Simulation summary

Calculations on monoclinic BaPbTi3O8 (space group Cm) with rSCAN (remark: doubtful: it includes the strain energy of another functional's geometry) yield a mixing energy relative to Pb2Ti3O8 and Ba2Ti3O8 in the C2/m structure of -12.16 meV atom⁻¹.